First-principles data

compound & space group & case & functional & remark & result \\
\hline
wurtzite AlN & P6$_{3}$mc & C substituting for N (C$_\text{N}$), q = -1, n$_{def}$ = 1 × 10²⁰ cm⁻³, no scattering by free carriers & r2SCAN + T-matrix and Boltzmann transport & this method missed its lab check on dopants that give free carriers; the defect's scattering is probably a little low; the change in the bonds probably reaches beyond the atoms calculated & mean phonon-defect scattering rate from the force-constant change alone (2 THz) 0.042 ns⁻¹; mean phonon-defect scattering rate from the force-constant change alone (3 THz) 0.27 ns⁻¹; mean phonon-defect scattering rate from the force-constant change alone (4 THz) 1.0 ns⁻¹; mean phonon-defect scattering rate from the force-constant change alone (6 THz) 10 ns⁻¹; mean phonon-defect scattering rate from the force-constant change alone (8 THz) 28 ns⁻¹; mean phonon-defect scattering rate from the force-constant change alone (12 THz) 11 ns⁻¹ \\
wurtzite ZnO & - & Se substituting for O (Se$_\text{O}$), N$_{defect}$ = 1E+20 cm-3, zero defect charge & PBEsol (partly with r2SCAN force constants) + T-matrix and Boltzmann transport & the same calculation in r2SCAN missed its lab check & mean phonon-defect scattering rate from the force-constant change alone (1.5 THz) 2.9 ns⁻¹; mean phonon-defect scattering rate from the force-constant change alone (2 THz) 22 ns⁻¹; mean phonon-defect scattering rate from the force-constant change alone (3 THz) 42 ns⁻¹; mean phonon-defect scattering rate from the force-constant change alone (4 THz) 37 ns⁻¹ \\
zinc-blende BP & - & As substituting for B (As$_\text{B}$), N$_{defect}$ = 1E+20 cm-3, zero defect charge & PBEsol (partly with r2SCAN force constants) + T-matrix and Boltzmann transport & the same calculation in r2SCAN missed its lab check; rough, as its electronic state depends on the k-points & mean phonon-defect scattering rate from the force-constant change alone (1.5 THz) 0.22 ns⁻¹; mean phonon-defect scattering rate from the force-constant change alone (2 THz) 0.81 ns⁻¹; mean phonon-defect scattering rate from the force-constant change alone (3 THz) 7.2 ns⁻¹; mean phonon-defect scattering rate from the force-constant change alone (4 THz) 160 ns⁻¹; mean phonon-defect scattering rate from the force-constant change alone (6 THz) 79 ns⁻¹; mean phonon-defect scattering rate from the force-constant change alone (8 THz) 98 ns⁻¹ \\
zinc-blende SiC & - & Mo substituting for Si (Mo$_\text{Si}$), q = +2, n$_{def}$ = 1 × 10²⁰ cm⁻³, no scattering by free carriers & r2SCAN + T-matrix and Boltzmann transport & this method missed its lab check on dopants that give free carriers; the defect's scattering is probably a little low & mean phonon-defect scattering rate from the force-constant change alone (2 THz) 0.18 ns⁻¹; mean phonon-defect scattering rate from the force-constant change alone (3 THz) 0.93 ns⁻¹; mean phonon-defect scattering rate from the force-constant change alone (4 THz) 2.9 ns⁻¹; mean phonon-defect scattering rate from the force-constant change alone (6 THz) 13 ns⁻¹; mean phonon-defect scattering rate from the force-constant change alone (8 THz) 47 ns⁻¹; mean phonon-defect scattering rate from the force-constant change alone (12 THz) 54 ns⁻¹ \\
C & Fd$\bar{3}$m & Au on a lattice site (Au$_\text{C}$), q = -1, S = 2/2, without phonon–carrier scattering, n$_{def}$ = 1×10²⁰ cm⁻³ & HSE06 (partly with r2SCAN force constants) + T-matrix and Boltzmann transport & the same calculation in r2SCAN missed its lab check on dopants that give free carriers; leaves out scattering by the defect's spin or reorientation; rough, as its spin state depends on the k-points & mean phonon-defect scattering rate from the force-constant change alone (4 THz) 11 ns⁻¹; mean phonon-defect scattering rate from the force-constant change alone (6 THz) 170 ns⁻¹; mean phonon-defect scattering rate from the force-constant change alone (8 THz) 670 ns⁻¹; mean phonon-defect scattering rate from the force-constant change alone (12 THz) 130 ns⁻¹; mean phonon-defect scattering rate from the force-constant change alone (16 THz) 180 ns⁻¹; mean phonon-defect scattering rate from the force-constant change alone (24 THz) 120 ns⁻¹ \\
B1 MgO & - & Bi substituting for Mg (Bi$_\text{Mg}$), q = +1, n$_{def}$ = 1 × 10²⁰ cm⁻³, no scattering by free carriers & r2SCAN + T-matrix and Boltzmann transport & this method missed its lab check on dopants that give free carriers; the defect's scattering is probably a little low & mean phonon-defect scattering rate from the force-constant change alone (2 THz) 0.22 ns⁻¹; mean phonon-defect scattering rate from the force-constant change alone (3 THz) 1.5 ns⁻¹; mean phonon-defect scattering rate from the force-constant change alone (4 THz) 6.6 ns⁻¹; mean phonon-defect scattering rate from the force-constant change alone (6 THz) 79 ns⁻¹; mean phonon-defect scattering rate from the force-constant change alone (8 THz) 160 ns⁻¹; mean phonon-defect scattering rate from the force-constant change alone (12 THz) 210 ns⁻¹ \\
wurtzite InN & - & P substituting for In (P$_\text{In}$), q = +2, n$_{def}$ = 1 × 10²⁰ cm⁻³, no scattering by free carriers & r2SCAN + T-matrix and Boltzmann transport & this method missed its lab check on dopants that give free carriers; the defect's scattering is probably a little low & mean phonon-defect scattering rate from the force-constant change alone (0.5 THz) 0.0054 ns⁻¹; mean phonon-defect scattering rate from the force-constant change alone (1 THz) 0.12 ns⁻¹; mean phonon-defect scattering rate from the force-constant change alone (1.5 THz) 1.0 ns⁻¹; mean phonon-defect scattering rate from the force-constant change alone (2 THz) 6.0 ns⁻¹; mean phonon-defect scattering rate from the force-constant change alone (3 THz) 58 ns⁻¹; mean phonon-defect scattering rate from the force-constant change alone (4 THz) 75 ns⁻¹ \\
wurtzite GaN & P6$_{3}$mc & Mn substituting for Ga (Mn$_\text{Ga}$), 1×10^20 uncharged defects per cm³, each with 4 unpaired electrons & HSE06 (partly with r2SCAN force constants) + T-matrix and Boltzmann transport & the same calculation in r2SCAN missed its lab check; leaves out scattering by the defect's spin or reorientation; from a small supercell, whose images affect the defect strongly & mean phonon-defect scattering rate from the force-constant change alone (1 THz) 0.71 ns⁻¹; mean phonon-defect scattering rate from the force-constant change alone (1.5 THz) 4.3 ns⁻¹; mean phonon-defect scattering rate from the force-constant change alone (2 THz) 17 ns⁻¹; mean phonon-defect scattering rate from the force-constant change alone (3 THz) 97 ns⁻¹; mean phonon-defect scattering rate from the force-constant change alone (4 THz) 68 ns⁻¹; mean phonon-defect scattering rate from the force-constant change alone (6 THz) 35 ns⁻¹ \\
alpha-Al$_{2}$O$_{3}$ & - & Zr substituting for Al (Zr$_\text{Al}$), q = +1, n$_{def}$ = 1 × 10²⁰ cm⁻³, no scattering by free carriers & PBEsol (partly with r2SCAN force constants) + T-matrix and Boltzmann transport & the same calculation in r2SCAN missed its lab check on dopants that give free carriers; the defect's scattering is probably a little low & mean phonon-defect scattering rate from the force-constant change alone (2 THz) 0.53 ns⁻¹; mean phonon-defect scattering rate from the force-constant change alone (3 THz) 3.2 ns⁻¹; mean phonon-defect scattering rate from the force-constant change alone (4 THz) 14 ns⁻¹; mean phonon-defect scattering rate from the force-constant change alone (6 THz) 160 ns⁻¹; mean phonon-defect scattering rate from the force-constant change alone (8 THz) 110 ns⁻¹; mean phonon-defect scattering rate from the force-constant change alone (12 THz) 110 ns⁻¹ \\
diamond cubic Si & Fd$\bar{3}$m & O on a lattice site (O$_\text{Si}$), charge state 0, off-center O resembling a vacancy-interstitial pair, defect density 1e20 cm⁻³ & HSE06 (partly with r2SCAN force constants) + T-matrix and Boltzmann transport & the same calculation in r2SCAN missed its lab check; from a small supercell, whose images affect the defect strongly & mean phonon-defect scattering rate from the force-constant change alone (1 THz) 0.93 ns⁻¹; mean phonon-defect scattering rate from the force-constant change alone (1.5 THz) 12 ns⁻¹; mean phonon-defect scattering rate from the force-constant change alone (2 THz) 280 ns⁻¹; mean phonon-defect scattering rate from the force-constant change alone (3 THz) 92 ns⁻¹; mean phonon-defect scattering rate from the force-constant change alone (4 THz) 130 ns⁻¹; mean phonon-defect scattering rate from the force-constant change alone (6 THz) 150 ns⁻¹ \\
Ge-I & - & C interstitial defect (C$_\text{i}$), net charge +1, 1 unpaired e⁻, 1E20 defects/cc, free-carrier scattering omitted & PBEsol (partly with r2SCAN force constants) + T-matrix and Boltzmann transport & the same calculation in r2SCAN missed its lab check on dopants that give free carriers; leaves out scattering by the defect's spin or reorientation; rough, as its electronic state depends on the k-points; the host's gap nearly or wholly closes in this functional; the force constants are rough; sensitive to a small gap between the defect's levels & mean phonon-defect scattering rate from the force-constant change alone (0.5 THz) 0.17 ns⁻¹; mean phonon-defect scattering rate from the force-constant change alone (1 THz) 4.6 ns⁻¹; mean phonon-defect scattering rate from the force-constant change alone (1.5 THz) 120 ns⁻¹; mean phonon-defect scattering rate from the force-constant change alone (2 THz) 67 ns⁻¹; mean phonon-defect scattering rate from the force-constant change alone (3 THz) 51 ns⁻¹; mean phonon-defect scattering rate from the force-constant change alone (4 THz) 8.3 ns⁻¹ \\
zinc-blende BAs & - & Sn substituting for B (Sn$_\text{B}$), q = +1, n$_{def}$ = 1 × 10²⁰ cm⁻³, no scattering by free carriers & PBEsol (partly with r2SCAN force constants) + T-matrix and Boltzmann transport & the same calculation in r2SCAN missed its lab check on dopants that give free carriers; from a small supercell, whose images affect the defect strongly & mean phonon-defect scattering rate from the force-constant change alone (1.5 THz) 0.16 ns⁻¹; mean phonon-defect scattering rate from the force-constant change alone (2 THz) 0.58 ns⁻¹; mean phonon-defect scattering rate from the force-constant change alone (3 THz) 6.3 ns⁻¹; mean phonon-defect scattering rate from the force-constant change alone (4 THz) 97 ns⁻¹; mean phonon-defect scattering rate from the force-constant change alone (6 THz) 46 ns⁻¹; mean phonon-defect scattering rate from the force-constant change alone (8 THz) 29 ns⁻¹ \\
zinc-blende InP & F$\bar{4}$3m & F substituting for P (F$_\text{P}$), charge state 0, off-center F resembling a vacancy-interstitial pair, defect density 1e20 cm⁻³ & HSE06 (partly with r2SCAN force constants) + T-matrix and Boltzmann transport & the same calculation in r2SCAN missed its lab check; rough, as an atom is too loosely held to be harmonic & mean phonon-defect scattering rate from the force-constant change alone (0.5 THz) 0.24 ns⁻¹; mean phonon-defect scattering rate from the force-constant change alone (1 THz) 9.0 ns⁻¹; mean phonon-defect scattering rate from the force-constant change alone (1.5 THz) 90 ns⁻¹; mean phonon-defect scattering rate from the force-constant change alone (2 THz) 62 ns⁻¹; mean phonon-defect scattering rate from the force-constant change alone (3 THz) 84 ns⁻¹ \\
ZB GaAs & - & Hf substituting for Ga (Hf$_\text{Ga}$), q = +1, n$_{def}$ = 1 × 10²⁰ cm⁻³, no scattering by free carriers & r2SCAN + T-matrix and Boltzmann transport & this method missed its lab check on dopants that give free carriers; the defect's scattering is probably a little low & mean phonon-defect scattering rate from the force-constant change alone (0.5 THz) 0.060 ns⁻¹; mean phonon-defect scattering rate from the force-constant change alone (1 THz) 1.3 ns⁻¹; mean phonon-defect scattering rate from the force-constant change alone (1.5 THz) 11 ns⁻¹; mean phonon-defect scattering rate from the force-constant change alone (2 THz) 58 ns⁻¹; mean phonon-defect scattering rate from the force-constant change alone (3 THz) 33 ns⁻¹; mean phonon-defect scattering rate from the force-constant change alone (4 THz) 4.7 ns⁻¹ \\
beta-Si$_{3}$N$_{4}$ & - & H interstitial defect (H$_\text{i}$), q = +1, n$_{def}$ = 1 × 10²⁰ cm⁻³, no scattering by free carriers & PBEsol (partly with r2SCAN force constants) + T-matrix and Boltzmann transport & the same calculation in r2SCAN missed its lab check on dopants that give free carriers; the defect's scattering is probably a little low; this method makes the pure crystal's conductivity far too high & mean phonon-defect scattering rate from the force-constant change alone (2 THz) 0.10 ns⁻¹; mean phonon-defect scattering rate from the force-constant change alone (3 THz) 0.62 ns⁻¹; mean phonon-defect scattering rate from the force-constant change alone (4 THz) 1.8 ns⁻¹; mean phonon-defect scattering rate from the force-constant change alone (6 THz) 8.3 ns⁻¹; mean phonon-defect scattering rate from the force-constant change alone (8 THz) 21 ns⁻¹; mean phonon-defect scattering rate from the force-constant change alone (12 THz) 49 ns⁻¹ \\
monoclinic Ga$_{2}$O$_{3}$ & - & Al substituting for Ga (Al$_\text{Ga}$), tetrahedrally coordinated Ga site, neutral charge state, defect density 1×10^20 cm^-3 & HSE06 (partly with r2SCAN force constants) + T-matrix and Boltzmann transport & the same calculation in r2SCAN missed its lab check; the longest shear waves are probably too slow & mean phonon-defect scattering rate from the force-constant change alone (1 THz) 0.0075 ns⁻¹ \\
zinc-blende GaP & F-43m & Ge on P's site, charge -1, no free-carrier scattering, 1e20 defects/cm³ & HSE06 (partly with r2SCAN force constants) + T-matrix and Boltzmann transport & the same calculation in r2SCAN missed its lab check on dopants that give free carriers; the defect's scattering is probably a little low & mean phonon-defect scattering rate from the force-constant change alone (0.5 THz) 0.00096 ns⁻¹; mean phonon-defect scattering rate from the force-constant change alone (1 THz) 0.017 ns⁻¹; mean phonon-defect scattering rate from the force-constant change alone (1.5 THz) 0.12 ns⁻¹; mean phonon-defect scattering rate from the force-constant change alone (2 THz) 0.66 ns⁻¹; mean phonon-defect scattering rate from the force-constant change alone (3 THz) 20 ns⁻¹ \\
c-In$_{2}$O$_{3}$ & - & F substituting for O (F$_\text{O}$), q = +1, n$_{def}$ = 1 × 10²⁰ cm⁻³, no scattering by free carriers & r2SCAN + T-matrix and Boltzmann transport & this method missed its lab check on dopants that give free carriers; the defect's scattering is probably a little low; the change in the bonds probably reaches beyond the atoms calculated & mean phonon-defect scattering rate from the force-constant change alone (0.5 THz) 0.0036 ns⁻¹; mean phonon-defect scattering rate from the force-constant change alone (1 THz) 0.068 ns⁻¹; mean phonon-defect scattering rate from the force-constant change alone (1.5 THz) 0.41 ns⁻¹; mean phonon-defect scattering rate from the force-constant change alone (2 THz) 1.6 ns⁻¹; mean phonon-defect scattering rate from the force-constant change alone (3 THz) 11 ns⁻¹; mean phonon-defect scattering rate from the force-constant change alone (4 THz) 16 ns⁻¹ \\
zinc-blende AlSb & - & Te substituting for Sb (Te$_\text{Sb}$), q = +1, n$_{def}$ = 1 × 10²⁰ cm⁻³, no scattering by free carriers & r2SCAN + T-matrix and Boltzmann transport & this method missed its lab check on dopants that give free carriers; the defect's scattering is probably a little low & mean phonon-defect scattering rate from the force-constant change alone (0.5 THz) 0.0019 ns⁻¹; mean phonon-defect scattering rate from the force-constant change alone (1 THz) 0.037 ns⁻¹; mean phonon-defect scattering rate from the force-constant change alone (1.5 THz) 0.63 ns⁻¹; mean phonon-defect scattering rate from the force-constant change alone (2 THz) 3.6 ns⁻¹; mean phonon-defect scattering rate from the force-constant change alone (3 THz) 2.9 ns⁻¹ \\
wurtzite BeO & P6$_{3}$mc & Hf substituting for Be (Hf$_\text{Be}$), q = +2, n$_{def}$ = 1 × 10²⁰ cm⁻³, no scattering by free carriers & HSE06 (partly with r2SCAN force constants) + T-matrix and Boltzmann transport & the same calculation in r2SCAN missed its lab check on dopants that give free carriers; the defect's scattering is probably a little low; rough, as a distortion around the defect is nearly unstable & mean phonon-defect scattering rate from the force-constant change alone (3 THz) 5.4 ns⁻¹; mean phonon-defect scattering rate from the force-constant change alone (4 THz) 86 ns⁻¹; mean phonon-defect scattering rate from the force-constant change alone (6 THz) 240 ns⁻¹; mean phonon-defect scattering rate from the force-constant change alone (8 THz) 220 ns⁻¹; mean phonon-defect scattering rate from the force-constant change alone (12 THz) 110 ns⁻¹; mean phonon-defect scattering rate from the force-constant change alone (16 THz) 100 ns⁻¹ \\
ZnInGaO4 & R3m & Cr on In's site, ordered model, neutral, 3 unpaired electrons, 1e20 defects/cm³ & PBEsol (partly with r2SCAN force constants) + T-matrix and Boltzmann transport & the same calculation in r2SCAN missed its lab check; leaves out scattering by the defect's spin or reorientation; the real, disordered material conducts heat much less well & mean phonon-defect scattering rate from the force-constant change alone (0.5 THz) 0.0024 ns⁻¹; mean phonon-defect scattering rate from the force-constant change alone (1 THz) 0.038 ns⁻¹; mean phonon-defect scattering rate from the force-constant change alone (1.5 THz) 0.22 ns⁻¹; mean phonon-defect scattering rate from the force-constant change alone (2 THz) 0.75 ns⁻¹; mean phonon-defect scattering rate from the force-constant change alone (3 THz) 12 ns⁻¹; mean phonon-defect scattering rate from the force-constant change alone (4 THz) 22 ns⁻¹ \\
ZB InAs & - & Cl substituting for As (Cl$_\text{As}$), q = +2, n$_{def}$ = 1 × 10²⁰ cm⁻³, no scattering by free carriers & HSE06 (partly with r2SCAN force constants) + T-matrix and Boltzmann transport & the same calculation in r2SCAN missed its lab check on dopants that give free carriers; the defect's scattering is probably a little low & mean phonon-defect scattering rate from the force-constant change alone (0.5 THz) 0.52 ns⁻¹; mean phonon-defect scattering rate from the force-constant change alone (1 THz) 43 ns⁻¹; mean phonon-defect scattering rate from the force-constant change alone (1.5 THz) 31 ns⁻¹; mean phonon-defect scattering rate from the force-constant change alone (2 THz) 68 ns⁻¹ \\
BN & F-43m & P on B's site, neutral, 1e20 defects/cm³ & PBEsol (partly with r2SCAN force constants) + T-matrix and Boltzmann transport & the same calculation in r2SCAN missed its lab check; from a small supercell, whose images affect the defect strongly & mean phonon-defect scattering rate from the force-constant change alone (3 THz) 0.32 ns⁻¹; mean phonon-defect scattering rate from the force-constant change alone (4 THz) 1.1 ns⁻¹; mean phonon-defect scattering rate from the force-constant change alone (6 THz) 9.6 ns⁻¹; mean phonon-defect scattering rate from the force-constant change alone (8 THz) 97 ns⁻¹; mean phonon-defect scattering rate from the force-constant change alone (12 THz) 75 ns⁻¹; mean phonon-defect scattering rate from the force-constant change alone (16 THz) 110 ns⁻¹ \\
zinc-blende AlAs & - & Fe substituting for Al (Fe$_\text{Al}$), 1×10^20 uncharged defects per cm³, each with 5 unpaired electrons & r2SCAN + T-matrix and Boltzmann transport & this method missed its lab check; leaves out scattering by the defect's spin or reorientation & mean phonon-defect scattering rate from the force-constant change alone (0.5 THz) 0.0081 ns⁻¹; mean phonon-defect scattering rate from the force-constant change alone (1 THz) 0.14 ns⁻¹; mean phonon-defect scattering rate from the force-constant change alone (1.5 THz) 0.77 ns⁻¹; mean phonon-defect scattering rate from the force-constant change alone (2 THz) 2.8 ns⁻¹; mean phonon-defect scattering rate from the force-constant change alone (3 THz) 15 ns⁻¹; mean phonon-defect scattering rate from the force-constant change alone (4 THz) 26 ns⁻¹ \\